{"compound": "mercury sulfide", "space_group": "No. 152", "system": "under 4 GPa pressure", "method": "PBEsol", "density of states N(E) averaged over approximately EF ± 0.2 eV [states/eV per atom]": 0.392}
{"compound": "WMoC2", "space_group": "P63/mmc", "method": "r2SCAN", "density of states N(E) averaged over approximately EF ± 0.2 eV [states/eV per atom]": 0.267}
{"compound": "MoS4Ti", "space_group": "No. 187", "system": "uniaxial [1-100] strain of -0.5%", "method": "rSCAN", "remark": "doubtful", "density of states N(E) averaged over approximately EF ± 0.2 eV [states/eV per atom]": 0.136}
{"compound": "nickel subsulfide", "space_group": "No. 155", "system": "(0001) in-plane biaxial strain of +3%, no out-of-plane cell relaxation", "method": "PBE", "density of states N(E) averaged over approximately EF ± 0.2 eV [states/eV per atom]": 0.459, "E_strain [meV/atom]": 21.77, "mean in-plane stress (negative in compression) [GPa]": 7.845}
{"compound": "cubic Laves phase Al2Sc", "method": "WC", "density of states N(E) averaged over approximately EF ± 0.2 eV [states/eV per atom]": 0.614}
{"compound": "Bi2SrV", "space_group": "No. 139", "system": "(001) in-plane biaxial strain of -1.5%, no out-of-plane cell relaxation", "method": "revPBE", "density of states N(E) averaged over approximately EF ± 0.2 eV [states/eV per atom]": 0.477, "spin polarization near the Fermi level [%]": 62.49, "largest on-site spin moment [μ_B]": 2.853}
{"compound": "LaNiSi", "space_group": "No. 109", "system": "(001) biaxial strain, ε = -4.5%", "method": "PBEsol", "density of states N(E) averaged over approximately EF ± 0.2 eV [states/eV per atom]": 0.807, "E_strain [meV/atom]": 36.98, "mean in-plane stress (negative in compression) [GPa]": -5.938}
{"compound": "NbSe4W", "space_group": "No. 65", "method": "r2SCAN", "density of states N(E) averaged over approximately EF ± 0.2 eV [states/eV per atom]": 0.658}